TiSiC₂ in R3m / DFT (PBE) / computed direct band gap 1.397 eV
CaF2-type PtAl₂ / r2SCAN meta-GGA (remark: without LO-TO splitting) / highest optical phonon frequency at Γ 302 cm-1
Ti2ZrMoSi4 in Pm / WC / density of states within about 0.2 eV of the Fermi energy 0.573 states/eV per atom
CdSeMoO₆, two-dimensional structure, under an in-plane biaxial strain of +1% / revTPSS / ionisation energy 8.48 eV